| Compound | Symmetry | Theory | Remark | Enthalpy of mixing ΔH_mix from the Cm end members MgZn2O3 and MgCd2O3 [meV/atom] |
|---|---|---|---|---|
| CdMgO3Zn | Cm | r2SCAN meta-GGA | doubtful: it includes the strain energy of another functional's geometry | 7.194 |